Simulation summary

Formula & Symmetry & System & Theory & Remark & Result \\
\hline
S3 Si1 Zn1 & R3c & - & RPBE & - & directionally averaged hole effective mass (harmonic mean) 0.674 mₑ \\
CdZnNCl & P3m1 & - & r2SCAN+D3(BJ) & doubtful: it includes the strain energy of another functional's geometry & heat of formation -0.22 eV per atom \\
Si4Ge3C & P-43m & -1.5% uniaxial strain along [111] & GGA-PBE & - & cell length a 5.282 Å; ρ_calc 3.857 g/cc; avg. NN distance rNN 2.156 Å; d_min(C–first shell) 2.014 Å; maximum distance from C to its first-shell neighbors 2.031 Å; mean transverse normal strain 0.276 % \\
Li2TaTe2 & P-4m2 & - & PET-OMat-S (machine-learned potential) & doubtful: it relaxed to a cell whose proportions differ from the given one's by over 8% & heat of formation -0.22 eV per atom \\